At the r²SCAN+rVV10 level, the band of the Si-O stretch of OH bonded to Si (the higher in wavenumber of 2 such; one mode per cell) at the reacting site before the step O-H* + O-HfI3* → (O)2HfI2* + HI (earlier: HfI4 binds at O-H and loses I as HI) on amorphous SiO2 with 4.1 OH/nm² (cell area 1.5 nm²) (remark: one small patch, and a learned potential made the glass) shows an average interatomic distance in the bonds that stretch of 1.591 angstrom, a Cartesian interatomic force constant along the bond of 32.4 eV/Å² and a weight of the assigned motion in the band of 70 %.